First-principles data

YMnInS3 (space group No. 62)
functional: DFT (r2SCAN)
electron occupation of the 3p subshell per sulfur atom: 4.8
band center ε_3p − E_VBM of occupied S states: -3.10 eV

Rb3Tl2PaS6 (space group C2/m)
functional: r2SCAN+rVV10
calculated bandgap energy: 0.00 eV

KNaLiPS4 (space group No. 82)
functional: DFT (r2SCAN)
K/μ: 1.94
speed of longitudinal sound waves: 4.83 km s⁻¹
transverse acoustic velocity: 2.67 km s⁻¹
v_m: 2.97 km s⁻¹
θ_Debye: 312 K
κ_ph,min: 0.70 W/m·K

ordered Hf0.25Zr0.75Zn (space group No. 123)
functional: DFT (r2SCAN)
400–700 nm absorption cross section per volume of a sphere in water in the small-particle limit: 13 μm²/μm³
700–1350 nm absorption cross section per volume of a sphere in water in the small-particle limit: 4.4 μm²/μm³

BaB2O4 (space group Pbcn)
functional: DFT (r2SCAN)
G: 30.5 GPa
Young's modulus of elasticity: 79.4 GPa
lateral contraction ratio ν: 0.30
density: 3.75 g/cm^3
hydrostatic bulk modulus: 52.3 GPa
A^U: 4.3
experiment: BaB2O4 (β, R3): bulk modulus 60.6 GPa; BaB2O4 (phase not stated): shear modulus 11 GPa, Young's modulus 30 GPa, Poisson's ratio 0.41; BaB2O4 (β, R3c): density 3.84 g/cm³ (single crystal)

Nb3Fe8Sn (space group No. 156)
functional: DFT (r2SCAN)
Drude plasma frequency: 2.11 eV
v_F,rms: 1.67 ×10⁵ m/s
bulk resistivity × electron mean free path: 19.9 ×10⁻¹⁶ Ω m²
ħω_p,min: 2.10 eV
maximum Drude plasma frequency: 2.13 eV
product of resistivity and electron mean free path along the most favourable axis: 19.9 ×10⁻¹⁶ Ω m²

K3NbO2S2 (space group No. 42)
functional: r2SCAN+rVV10
ΔE_hull: 36 meV per atom
energy of cohesion: 4.62 eV per atom
density: 2.57 g/cm^3

ScWIr6 (space group No. 123)
functional: DFT (r2SCAN)
reflectance at a wavelength of 450 nm: 64 %
reflectance at a wavelength of 550 nm: 63 %
reflectance at a wavelength of 633 nm: 59 %
reflectance at a wavelength of 650 nm: 58 %